DFT results

cristobalite-like germanium diselenide (space group I-42d, tetragonal), small electron polaron by r2SCAN+rVV10 -> trapping energy 0.02 eV, level below conduction band 0.74 eV, distortion energy 0.72 eV